| compound | symmetry | case | theory | remark | result |
|---|---|---|---|---|---|
| OsSi | Pm-3m | self-supporting film (orientation (100), thickness 0.44 nm), 3 atomic layers, both faces Si-terminated | PBEsol on rescaled r2SCAN geometries | this method missed its lab check on elements' work functions | work function 5.17 eV |
| NbAs | I4<sub>1</sub>md | self-supporting film (orientation (112), thickness 1.13 nm), 10 atomic layers, unlike faces with the top one Nb-terminated, with 3.2 N atoms/nm² adsorbed in an ordered layer on the top face | DFT-r2SCAN | this method missed its lab check on elements' work functions; magnetic here, unlike the bulk, perhaps spuriously | WF (avg. of top and bottom faces) 4.78 eV |
| initially bare NiSi(010) surface (Pnma, shortest axis b) at an adsorbed Br coverage of 14.2 nm⁻² | - | 1.13 nm² cell | RPBE//r2SCAN+rVV10 | a rebuilt layer, which a real surface needn't reach; the starting surface has a lower form | work function Φ 4.48 eV; ΔΦ relative to the unmodified surface -0.07 eV |
| TaAs | I4<sub>1</sub>md | self-supporting film (orientation (001), thickness 0.59 nm), 4 atomic layers, unlike faces with the top one Ta-terminated, with 8.4 F atoms/nm² adsorbed in an ordered layer on the top face | DFT-r2SCAN | this method missed its lab check on elements' work functions | WF (avg. of top and bottom faces) 5.59 eV |
| initially bare Rh(100), after adsorbing 7.0 S per nm² | - | 1.15 nm² cell | r2SCAN+rVV10 | its electronic state is in doubt; r2SCAN+rVV10's magnetism here may be an artefact; this method missed its lab check on level shifts | work function Φ 5.22 eV; ΔΦ relative to the unmodified surface 0.02 eV |
| Pd<sub>2</sub>Si | P-62m | self-supporting film (orientation (10-10), thickness 1.68 nm), 21 atomic layers, both faces Pd-terminated and cut 0.34 Å above the next Si layer | RPBE on rescaled r2SCAN geometries | this method missed its lab check on elements' work functions | work function 4.48 eV |
| TaP | I4<sub>1</sub>md | self-supporting film (orientation (001), thickness 1.14 nm), 8 atomic layers, unlike faces with the top one Ta-terminated, with 9 Cl atoms/nm² adsorbed in an ordered layer on the top face | DFT-r2SCAN | this method missed its lab check on elements' work functions | WF (avg. of top and bottom faces) 5.33 eV |
| layer of adsorbed CH<sub>3</sub> on the Al/Cu-terminated (001) facet of η2-CuAl (lattice axes ordered b < c < a) | - | 1.23 nm² cell | rev-vdW-DF2 | - | WF at 0.8 per nm² 4.24 eV; mean net charge per adsorbate from Bader analysis, coverage 0.8 per nm² -0.72 e; WF at 4.1 per nm² 4.72 eV; mean net charge per adsorbate from Bader analysis, coverage 4.1 per nm² -0.71 e; WF at 5.7 per nm² 4.88 eV; mean net charge per adsorbate from Bader analysis, coverage 5.7 per nm² -0.69 e |
| Pt2Al3 | P-3m1 | free-standing 1.06 nm thick (01-12) film, 15 atomic layers | RPBE on rescaled r2SCAN geometries | this method missed its lab check on elements' work functions | work function 4.49 eV |
| an adlayer of acac on Al-terminated Ni2Al3(10-11) | - | 1.93 nm² cell, acac: acetylacetonate | rev-vdW-DF2 | - | WF at 2.1 per nm² 3.01 eV; mean net charge per adsorbate from Bader analysis, coverage 2.1 per nm² -2.56 e; WF at 2.6 per nm² 3.06 eV; mean net charge per adsorbate from Bader analysis, coverage 2.6 per nm² -2.51 e; WF at 3.1 per nm² 2.87 eV; mean net charge per adsorbate from Bader analysis, coverage 3.1 per nm² -2.28 e |
| Al<sub>3</sub>Hf | I4/mmm | freestanding [001]-oriented nanowire, 0.94 nm in diameter,, D022 structure, 36 atoms per repeat, as Al27Hf9 | RPBE on rescaled r2SCAN geometries | this method missed its lab check on elements' work functions; partly reconstructed from the ideal cut; a lower structure may have been missed | work function 3.98 eV |
| initially bare Ir(100), after adsorbing 10.2 I per nm² | - | 1.18 nm² cell | r2SCAN+rVV10 | a rebuilt layer, which a real surface needn't reach; this method missed its lab check on level shifts | work function Φ 6.00 eV; ΔΦ relative to the unmodified surface 0.27 eV |